Simulation summary

As₂CoLaNi (F222) | optB88-vdW | magnetic moment per atom: 0.12 μ_B/atom
GaMnO₈P₂ (C2), on the lattice of AlGaP2O8 | r2SCAN+rVV10 | magnetic moment per atom: 0.33 μ_B/atom
L10 AlMn, -1.6% biaxial strain in the (110) plane | HSE06 hybrid DFT | magnetic moment per atom: 1.82 μ_B/atom
Au₂CoRu (I4̄m2) | DFT-LDA | magnetic moment per atom: 0.68 μ_B/atom
CoIr₂Ni (C2/m), +1.5% uniaxial strain along [100], other dimensions held | BLYP | magnetic moment per atom: 0.65 μ_B/atom
Heusler AlMnRh₂ | r2SCAN meta-GGA | magnetic moment per atom: 1.09 μ_B/atom
NiO₂Rb₂ (I4/mmm) | GGA-PBEsol | magnetic moment per atom: 0.40 μ_B/atom
CoSi₂WZr (I4̄m2) | AM05 | magnetic moment per atom: 0.22 μ_B/atom
MnCo2CuN (P4/mmm) | r2SCAN meta-GGA | magnetic moment per atom: 1.32 μ_B/atom
FeCN2 (P-6m2) | optPBE-vdW | magnetic moment per atom: 0.00 μ_B/atom
AgCMnSc₂ (P4/mmm) | WC | magnetic moment per atom: 0.00 μ_B/atom
Cl₂Fe₂OS₂Sr₂ (I4/mmm), -1% uniaxial strain along [001] | v2-sregTM | magnetic moment per atom: 0.88 μ_B/atom